Calculated properties

Task: estimate the DD-PBE0 on HSE06 geometries result for a pair made of a chlorine dopant on an oxygen site and a native oxygen interstitial in corundum (Al₂O₃) (defect charge 0, electron spin 1/2, point symmetry ~C1) (remark: this charge is never the stable one).
Answer: total net spin on aluminum atoms -0.02 electrons, total net spin on chlorine atoms 0.00 electrons and total net spin on oxygen atoms 1.02 electrons

Task: estimate the HSE06 result for vanadium (V, which isn't a vacancy) on Al's site in wurtzite AlN in P63mc (charge +1, spin 1/2, about Cs symmetry) (remark: sensitive to the k-mesh).
Answer: total net spin on aluminum atoms 0.03 electrons, total net spin on nitrogen atoms 0.00 electrons and total net spin on vanadium atoms 0.97 electrons